Simulation summary

PBEsol on r2SCAN geometries predicts that vanadium substituting for silicon in titanium monosilicide (TiSi) (space group Pnma, #62) has a local magnetic moment on V of 0 μB.
DFT-r2SCAN predicts that migration of the vanadium interstitial in pentatitanium trisilicide (Ti$_{5}$Si$_{3}$) (space group P6$_{3}$/mcm, #193) has a μ(V) at the transition state of 1.90 μB, a relaxation volume at the saddle point of 14.9 Å^3, a minimum V-Ti distance at the transition state of 2.34 Å and a minimum V-Si distance at the transition state of 2.95 Å.
RPBE on r2SCAN geometries predicts that migration of the vanadium interstitial in Ti$_{2}$AlN (space group P6$_{3}$/mmc, #194) has a μ(V) at the transition state of 0.51 μB.